Calculated properties

[an optimally tuned hybrid (PBE-based)] AuCsTe2Zn (Cmme, orthorhombic): tuned SR EXX fraction = 33.0 %, spread of the Wannier function used for tuning = 3.39 Å²
[r²SCAN with independent particles and HSE06's gap, at 589 nm] GaO (P63/mmc): birefringence at 589 nm (if below the direct band gap) = 0.088, real part of the refractive index at 589 nm (provided the direct gap exceeds the photon energy) = 2.28
[r²SCAN+rVV10] Bi3Nd5 (P63/mcm, hexagonal): formation enthalpy = -1.0 eV/atom
[DFT-r2SCAN] BaHfS3 (R-3, rhombohedral): modulus of rigidity = 19 GPa, Young's modulus = 51 GPa